Within transition-state theory on optB88-vdW//r²SCAN+rVV10, the reaction Ru(C5H5)* + H2 → RuH* + CpH on methylated amorphous SiO2 (a model of SiOCH), with 2.8 Si-CH3 and 1.4 OH per nm², carrying the product of O-H* + RuCp2 → O-Ru(C5H5)* + CpH (1.45 nm² supercell, gas pressure 10 Pa) (remark: not checked against measurements; one patch of a glass that a learned potential made; the slab may have a lower form; with estimated vibrations) is found to have an Arrhenius-form activation energy for release of the gaseous product from the surface at 250 °C of 3.13 eV and a lg(k_des/s⁻¹) for gaseous product desorption, T = 250 °C of -11.6.

Within transition-state theory on optB88-vdW//r²SCAN+rVV10, the reaction C6H6N* + H* → aniline at a full inhibitor layer of aniline (bound by aniline + OH* → C6H6N* + H2O; 4.2 per nm²) on amorphous HfO2 with 6.7 OH/nm² (supercell area of 1.19 nm²) (remark: r2SCAN+rVV10 missed its lab check on layers' densities and losses; one patch of a glass that a learned potential made; other bonds change too; with estimated vibrations) is found to have an Arrhenius-form activation energy for release of the gaseous product from the surface at 250 °C of 1.43 eV and a lg(k_des/s⁻¹) for gaseous product desorption, T = 250 °C of 4.2.